DFT results

crystal, space group, case, method, calculated band gap Eg [eV]
tetragonal scheelite VBiO₄, I4₁/a, uniaxial [001] strain of +2%, RS-DDH, 3.4